First-principles data

When a substitutional Sn impurity at the Ga site adjacent to a substitutional N impurity at the As site in zinc-blende GaAs (charge 0, spin 1/2, about C3v symmetry, nucleus: As with 3 Ga at 2.45 to 2.46 Å and 1 Sn at 2.67 Å, 4.31 Å from the atom with the most spin, mean of 3 alike) is calculated with r2SCAN on HSE06 geometries (remark: a mean over unlike nuclei or directions), the quadrupole coupling constant e²qQ/h of ⁷⁵As is 47.4 MHz and the net unpaired spin inside the atomic Voronoi polyhedron is 0.080 electrons.